Computed values

Calculations on Cu3Au-type PtCu3 with r2SCAN meta-GGA yield a magnetic moment of 0.00 Bohr magnetons per atom.
Calculations on interstitial N in Zr6In2N [No. 225] with r2SCAN meta-GGA yield a binding energy of a single interstitial N atom of 4.59 eV, a volume change on inserting one N atom of 1.2 Å3 and a M_tot(host cell + one N atom) − M_tot(host cell) of -5.91 μ_B.
With the study of a defect (r2SCAN, against HSE06's band edges), we obtain for an I interstitial in ZnIn4P4S [No. 160] a ΔHf of the defect at EF = E_VBM + Eg/2 in its most favorable growth limit of 2.87 eV and a ΔEf of the interstitial (EF at mid-gap, μ of the pure element) of 1.81 eV.
Calculations on a (121)-oriented WNi4 surface [No. 87] (NSP calculation) with r2SCAN meta-GGA yield a surface energy σ of 2.63 J m-2.
With r2SCAN meta-GGA, we obtain for a (10-1)-oriented Ba17CdCr12S36 surface [No. 1] (remark: may be polar) a surface energy σ of 0.65 J m-2.
With r2SCAN+U, we obtain for BaEr2CoO5 [No. 71] a bulk modulus B of 149 GPa.
Calculations on a neutral O vacancy defect in spinel nickel germanate with r2SCAN meta-GGA yield a change in net magnetic moment per vacancy of 0.00 μ_B.
Calculations on Sr3Co2O6 [No. 167] with r2SCAN+rVV10 yield a V/N of 12.4 A^3/atom.
Calculations on Ge incorporated on the As sublattice in As16S17 [No. 1] with the study of a defect (r2SCAN+rVV10, against HSE06's band edges) yield a ΔHf of the defect at EF = E_VBM + Eg/2 in its most favorable growth limit of 0.68 eV.
With optB88-vdW, we obtain for InGe6Te8 [R-3] a crystallographic density Dx of 5.65 g cm⁻³, an energy relative to the most stable decomposition products of 95 meV/atom and an electronic density of states at the Fermi level N(EF) of 0.43 per eV per atom.
With HSE06 with spin-orbit coupling, we obtain for Zr3Pt3Sb4 [No. 220] a calculated band gap Eg of 1.03 eV.
Calculations on a C interstitial in Hf3Pd12Zn [No. 123] with r2SCAN meta-GGA yield a binding energy of a single interstitial C atom of -1.90 eV, a volume change on inserting one C atom of 8.4 Å3 and a M_tot(host cell + one C atom) − M_tot(host cell) of 0.00 μ_B.
Calculations on dhcp lanthanum [No. 194] (NSP calculation) with r2SCAN+rVV10 yield a calculated band gap Eg of 0.00 eV. Measurements on La (P63/mmc) find a band gap of 0 eV (a metal, no gap).
Calculations on A15 Mo3Sn [No. 223] with r2SCAN+rVV10 yield a crystallographic density Dx of 10.30 g cm⁻³, an energy relative to the most stable decomposition products of 28 meV/atom, a cohesive energy per atom of 5.34 eV/atom and an electronic density of states at the Fermi level N(EF) of 0.55 per eV per atom.
Calculations on a F interstitial in In4As3P [No. 215] with r2SCAN+rVV10 yield a volume change on inserting one F atom of 2.5 Å3 and a M_tot(host cell + one F atom) − M_tot(host cell) of 0.00 μ_B.
Calculations on a (11-23)-oriented Nb2Co3Ge surface [No. 194] (NSP calculation) with DFT (PBEsol) yield a surface energy σ of 2.73 J m-2.
With the study of doping limits (r2SCAN, against HSE06's band edges), we obtain for MgHf2O5 [Cmcm] a CBM energy minus n-type Fermi-level pinning energy of 0.77 eV and a p-type doping limit above the VBM of 2.21 eV.
With RPBE, we obtain for a (001)-oriented Sr4Zn3Al surface [No. 25] (remark: relaxed again to a c axis 8% longer than its try's) an adsorption energy of atomic nitrogen at the GGA-RPBE level of -0.58 eV.
Calculations on SrCo2Ge2 [I4/mmm] with r2SCAN meta-GGA yield an elongation of the equilibrium crystal shape of 1, a flatness of the equilibrium crystal habit of 1.45, an area-averaged γ of the equilibrium crystal shape (ECS) of 1.103 J m-2, a 5 nm particle formation energy of -0.199 eV/atom and an equilibrium crystal shape (ECS) sphericity Ψ of 0.91.
With r2SCAN meta-GGA, we obtain for HgSn3SbP [No. 11] a crystallographic density Dx of 7.04 g cm⁻³, an energy relative to the most stable decomposition products of 99 meV/atom, a cohesive energy per atom of 2.62 eV/atom and an electronic density of states at the Fermi level N(EF) of 0.28 per eV per atom.
Calculations on BiSb7Te12 [No. 12] with r2SCAN+rVV10 yield a bulk modulus B of 31 GPa.
Calculations on a (11-1)-oriented V3W4Mo4 surface [No. 12] with r2SCAN meta-GGA yield a surface energy σ of 3.59 J m-2.
Calculations on LaFe2Al2B [No. 123] with r2SCAN meta-GGA yield a bulk modulus B of 98 GPa.
With r2SCAN meta-GGA, we obtain for Zr4Sb3 [No. 220] an elastic shear modulus of 60 GPa and an E of 152 GPa.
With r2SCAN meta-GGA, we obtain for W24Mo7Sb [No. 225] a V/N of 15.9 A^3/atom.
With r2SCAN meta-GGA, we obtain for interstitial H in LaNi5Si3 [Cmcm] a binding energy of a single interstitial H atom of -0.05 eV, a volume change on inserting one H atom of 2.4 Å3 and a M_tot(host cell + one H atom) − M_tot(host cell) of 0.00 μ_B.
With r2SCAN+rVV10, we obtain for a (11-20)-oriented ScInSe3 surface [No. 160] a surface energy σ of 0.72 J m-2.
With r2SCAN meta-GGA, we obtain for Ca2Pt8Si [No. 187] a V/N of 18.2 A^3/atom.
With r2SCAN meta-GGA, we obtain for a (100)-oriented tetragonal double perovskite Sr2GaSbO6 surface a surface energy σ of 1.39 J m-2.
Calculations on tungsten(II) chloride [No. 64] with r2SCAN meta-GGA yield a crystallographic density Dx of 5.25 g cm⁻³, an energy relative to the most stable decomposition products of -29 meV/atom and a cohesive energy per atom of 4.45 eV/atom. As measured, it has a density of 5.44 g/cm³. As measured, WCl2 (phase not stated) has a cohesive energy of 322.1 kcal/mol (standard atomization enthalpy).
Calculations on W7Mo [No. 229] with r2SCAN meta-GGA yield a magnetic moment of 0.00 Bohr magnetons per atom.
With HSE06+D3, we obtain for cinnabar mercuric telluride a calculated band gap Eg of 0.84 eV. In the lab, HgTe (zincblende, F-43m) shows a band gap of 0.0 eV (298 K, zero-gap, direct).